{"formula": "iron monotelluride", "sg": "Cmcm", "expt.": "FeTe (P4/nmm): ordered moment 2 μB (for Fe, approximate, slightly off-stoichiometric)", "xc": "TPSS", "density of states within about 0.4 eV of the Fermi level [states/eV per atom]": 1.019, "largest spin moment on one atom [μB]": 0.895}